- triclinic W2MoSi5Ge (P1): PET-MAD-S 1.6 (machine-learned potential) average volume per atom 13.5 Å³/atom